{"formula": "monoclinic Li5PSe4Cl2", "sg": "No. 8", "xc": "the Bethe-Salpeter equation for an X-ray absorption spectrum (on r2SCAN's bands)", "σ_abs at the first Cl K-edge XAS peak (BSE) [Mb]": 0.22}
{"formula": "hexagonal Zr5InPb3", "sg": "No. 193", "xc": "Meep, on r2SCAN", "extinction ratio of the wire grid at 365 nm [dB]": 32.4, "transmission of the wire grid at 365 nm [%]": 65}
{"formula": "cubic Sr6HfSe8", "sg": "No. 225", "xc": "an optimally tuned hybrid (PBE-based)", "tuned fraction of short-range exact exchange [%]": 39.4, "spatial spread of the Wannier orbital on which the hybrid functional is tuned [Å²]": 2.50}
{"formula": "orthorhombic SrCa2Ag4", "sg": "No. 71", "xc": "phonons alone in r2SCAN, at 300 K", "r2SCAN electron mean free path at 300 K, including any spin-orbit correction [nm]": 14.5, "r2SCAN electron-phonon resistivity at 300 K, SOC-corrected where applicable [uOhm cm]": 13.84}
{"formula": "tetragonal Rb5AuI4", "sg": "No. 139", "xc": "r2SCAN+rVV10", "net magnetization [μB/atom]": 0.0}
{"formula": "triclinic SnV3O9", "sg": "No. 2", "case": "temperature: 300", "xc": "Boltzmann equation in the hybrid HSE06", "remark": "without scattering by spins", "orientationally averaged κph at T = 300 K from the BTE with HSE06 force constants [W/m-K]": 3.69, "phonon thermal conductivity κph at 300 K in the direction of poorest heat conduction, calculated with HSE06 [W/m-K]": 2.50, "ratio of the largest to the smallest principal lattice thermal conductivity at 300 K calculated with the HSE06 hybrid functional": 1.87}
{"formula": "orthorhombic CuAlSeS", "sg": "No. 24", "xc": "hybrid DFT (HSE06)", "calculated E_gap [eV]": 2.6}
{"formula": "MnFe4Ga", "sg": "P3m1", "case": "(10-12) surface", "xc": "DFT (r2SCAN)", "specific surface energy [J/m^2]": 2.0}
{"formula": "tetragonal In2AlP3", "sg": "No. 119", "xc": "r2SCAN+rVV10", "E_form [eV/atom]": -0.5}
{"formula": "GaAl2P3", "sg": "Cc", "xc": "DFT (r2SCAN)", "r2SCAN phonon thermal conductivity in the a direction at 300 K from Boltzmann transport theory [W/m-K]": 38.48, "κL along b at 300 K (r2SCAN, phonon BTE) [W/m-K]": 35.44, "κph ∥ c (300 K, BTE, r2SCAN) [W/m-K]": 40.09, "phonon MFP at 50% of cumulative κL at 300 K from the Boltzmann transport equation with r2SCAN [nm]": 376.7, "directionally averaged lattice thermal conductivity κl at 300 K for a monoisotopic composition (Peierls–Boltzmann equation, r2SCAN) [W/m-K]": 38.74, "4-phonon to total scattering rate ratio for heat-carrying modes (phonon BTE, r2SCAN, 300 K) [%]": 5.0}
{"formula": "CuGeAsSe", "sg": "R3m", "xc": "Boltzmann equation in r2SCAN+rVV10", "remark": "without scattering by electrons; metallic, and in good metals electrons carry most of the heat; the lattice part leaves out scattering by electrons, so may be too high", "lattice thermal conductivity anisotropy ratio κ_max/κ_min at 300 K (BTE, r2SCAN)": 1.26, "r2SCAN BTE phonon thermal conductivity κph in the direction of poorest heat conduction at 300 K [W/m-K]": 12.75, "average κ_lat (r2SCAN+vdW, 300 K) [W/m-K]": 14.97}
{"formula": "tetragonal scandium oxyfluoride", "sg": "No. 123", "xc": "r2SCAN+rVV10", "net magnetization [μB/atom]": 0.0}